Formula	Space group	Method	Remark	Magnetic moment [μB per atom]
Ti6Pb2O	P-3m1	r2SCAN	the magnetic order is undecided	0.00
KSr2Si4O10F	P-1	r2SCAN	-	0.00
hcp elemental cadmium	-	r2SCAN	-	0.00
ErNbSi	P4/nmm	r2SCAN	4f moments left out	0.22